Computed values

* rhombohedral Li16N8Nb2O in R-3, no. 148, neutral native O interstitial (O_i), 27 atoms per supercell, pure elements as reference: AM05 (remark: doubtful: it includes the strain energy of another functional's geometry) formation energy -0.64 eV
* Ga2NAs in R3m, S substituting for N, 14.3% S: AM05 density of states within about 0.4 eV of the Fermi level 0.179 states/eV per atom
* tetragonal PbI2 (plumbous iodide) in P42/mnm, no. 136, (0 0 1) surface, 4.7 Å thick film: HSE06@PBE theoretical smallest direct gap 3.287 eV [measured: bulk PbI2 (P-3m1): band gap = 2.6 eV (300 K)]
* trigonal AlGa2In3P6 in P3m1, no. 156, Hg substituting for Ga (HgGa) (site 1 of 2), 1 out of 6: PBE (remark: doubtful) substitution energy 1.70 eV
* rhombohedral As2Mo2O (0001) in R-3m, no. 166, 18.9 Å thick film: PBEsol theoretical band gap 0.00 eV
* monoclinic Ge3PbSi2Sn6 in C2, no. 5: GFN1-xTB (tight binding) shear modulus (Hill average) 19.12 GPa, Young's modulus (Hill average) 51.13 GPa, highest zone-centre vibration of the computed cell 340.4 cm⁻¹
* B1 yttrium monobismuthide (0 0 1), 12.7 Å thick film: RPBE density of states within about 0.2 eV of the Fermi level 0.126 states/eV per atom
* Sr2AgO4 in I4/mmm: AM05 formation energy -1.67 eV per atom
* rock-salt vanadium(IV) carbide, Sc substituting for vanadium (Sc_V), 1 out of 16: LDA density of states within about 0.4 eV of the Fermi level 0.556 states/eV per atom
* CsCl-type CsH in Pm-3m, (110) surface, 5.4 Å film: PBE ionization potential 2.84 eV
* Zn6SeTe5 in C2: PW91 hole mass (harmonic mean over directions) 0.199 m_e
* α-quartz SiO2 in P3221, (0001) surface, 9.2 Å film: HSE06@PBE electron affinity 4.27 eV [measured: SiO2 (amorphous): electron affinity = 0.9 eV (298 K)]
* GeSiO4 in P-421m, Al substituting for Si, 1 in 4: PBEsol (remark: doubtful: it includes the strain energy of another functional's geometry) substitution energy 1.08 eV
* CsRb, (010) film, about 13 Å thick (on the ordered crystal's own axes), with Na for the outermost Cs: PBEsol work function 2.32 eV
* orthorhombic CoNiPd2 in Pmm2, no. 25: r2SCAN density of states within about 0.2 eV of the Fermi level 0.784 states/eV per atom, mean Fermi velocity 3.763 10⁵ m/s, spin polarisation near the Fermi level -70.37 %, largest spin moment on one atom 2.192 μB
* monoclinic GeC (germanium carbide) in Cm, no. 8, Sb substituting for Ge (SbGe) (site 5 of 5), 1 out of 15: PBEsol (remark: doubtful: it relaxed to a cell whose proportions differ from the given one's by over 8%) substitution energy 3.06 eV
* orthorhombic BGaMn2 (0 1 0) in Pmn21, no. 31, 12.9 Å thick film: SevenNet-l3i5 (machine-learned potential) surface energy 1.09 J/m²
* tetragonal CoSn2 (cobalt distannide) in I4/mcm, no. 140, (1 0 1) surface, 10.4 Å thick film: MACE-MPA-0 (machine-learned potential) surface energy 0.78 J/m²
* rhombohedral AsBiLi2O6 in R3, no. 146: PBE mean electron effective mass 0.49 electron masses
* orthorhombic GeSi3 in Pmma, no. 51, Ga substituting for Si (GaSi) (site 3 of 3), 1 out of 24: TPSS theoretical widest gap near the Fermi level 0.322 eV, theoretical gap between filled and empty levels 0.000 eV
* hexagonal Cu3Sn in P63/mmc, no. 194, neutral H interstitial (H_i), supercell size: 24 atoms: r²SCAN+SOC density of states within about 0.4 eV of the Fermi level 0.251 states/eV per atom
* rhombohedral As5Ga2In3 (11-20) in R3m, no. 160, 4.2 Å thick film: r2SCAN surface energy 0.46 J/m²
* Na6O2BrCl in Fm-3m, neutral Na vacancy, 40-atom cell: r2SCAN theoretical widest gap near the Fermi level 2.630 eV, theoretical gap between filled and empty levels 0.015 eV
* monoclinic Mg2O5Zn3 in Cm, no. 8, Al substituting for Zn (AlZn) (site 3 of 3), 1 out of 9: PBEsol substitution energy -2.68 eV
* In4GaAs5 in Cm, N substituting for As (site 1 of 5), 1 in 15: PBE+D3(BJ) (remark: doubtful: it includes the strain energy of another functional's geometry) substitution energy 0.98 eV
* monoclinic Mo3S6Se2Ta in Pm, no. 6, Br substituting for S (BrS) (site 2 of 6), 1 out of 12: PBE+D3(BJ) substitution energy 0.07 eV
* monoclinic Ge2IrNiPd2 (0 1 0) in P21/m, no. 11, 7.5 Å thick film: SevenNet-0 (machine-learned potential) surface energy 1.27 J/m²
* palladosilicide (dipalladium silicide), (10-10) surface, 22.2 Å thick film: r2SCAN density of states within about 0.2 eV of the Fermi level 0.197 states/eV per atom
* monoclinic Ga2Ni3Sn2 (0 0 1) in C2/m, no. 12, 9.8 Å thick film: PBE density of states within about 0.2 eV of the Fermi level 0.350 states/eV per atom
* trigonal AlGa2N3 in P3m1, no. 156, neutral vacant Ga site (VGa) (site 3 of 4), supercell size: 36 atoms: PBE mean outward shift of the defect site's first shell of neighbours 0.231 Å, largest shift of a host atom 0.232 Å
* cubic Ag6AsO8Sb in P23, no. 195: PBEsol+D3(BJ) (remark: doubtful: it includes the strain energy of another functional's geometry) formation energy -0.49 eV per atom
* rhombohedral ZnSiO3 (zinc metasilicate) in R32, no. 155: PBE+D3 (remark: doubtful: it includes the strain energy of another functional's geometry) formation energy -2.09 eV per atom [measured: ZnSiO3 (phase not stated): formation enthalpy = -1260 kJ/mol (298 K)]